DFT results

transition-state theory on ωB97M-V//r2SCAN+rVV10 gives tricarbonyl(trimethylenemethane)ruthenium adsorbed on a-SiO2 surface terminated by 4.1 Si-CH3 nm⁻² (1.45 nm² supercell) (remark: not checked against measurements; one patch of a glass that a learned potential made; the slab may have a lower form) a Arrhenius activation energy of molecular desorption (250 °C) of 0.47 eV, a log10 of the rate constant of molecular desorption in s⁻¹ (150 °C) of 11.2, a log10 of the rate constant of molecular desorption in s⁻¹ (250 °C) of 12.3 and a log10 of the rate constant of molecular desorption in s⁻¹ (350 °C) of 13.0.